DFT results

Co$_3$In$_3$Pd$_2$RuSc$_3$ (Imm2), double counting: fixed, bands: r2scan, kelvin: 600; r²SCAN+DMFT at 600 K with a fixed double counting, paramagnetic; DMFT bandgap E$_g$ in the PM phase 0.0 eV; largest dynamically screened local magnetic moment along a single axis in the paramagnetic phase (DMFT) 0.51 μB; largest instantaneous local magnetic moment along one axis from DMFT 1.47 μB
manganese thorium nitride MnThN$_3$ (Pm$\bar{3}$m), double counting: following, bands: pbesol, kelvin: 600; PBEsol+DMFT at 600 K, paramagnetic; DMFT bandgap E$_g$ in the PM phase 0.0 eV; correlation-induced mass enhancement calculated with DMFT 2.79; γ$_{DMFT}$ per f.u. 35.5 mJ/(mol K²); largest dynamically screened local magnetic moment along a single axis in the paramagnetic phase (DMFT) 1.61 μB; largest instantaneous local magnetic moment along one axis from DMFT 2.37 μB
intermetallic Zr$_4$MnRh$_3$ (Im$\bar{3}$m), double counting: fixed, bands: r2scan, kelvin: 600; r²SCAN+DMFT at 600 K with a fixed double counting, paramagnetic; DMFT bandgap E$_g$ in the PM phase 0.0 eV; correlation-induced mass enhancement calculated with DMFT 1.09; largest dynamically screened local magnetic moment along a single axis in the paramagnetic phase (DMFT) 0.16 μB; largest instantaneous local magnetic moment along one axis from DMFT 1.70 μB
titanium vanadium nitride Ti$_2$V$_3$N$_5$ (C2/m); PBEsol+DMFT at 600 K with a fixed double counting, paramagnetic; DMFT bandgap E$_g$ in the PM phase 0.0 eV; correlation-induced mass enhancement calculated with DMFT 1.79; γ$_{DMFT}$ per f.u. 32.4 mJ/(mol K²); largest instantaneous local magnetic moment along one axis from DMFT 1.88 μB; largest dynamically screened local magnetic moment along a single axis in the paramagnetic phase (DMFT) 0.69 μB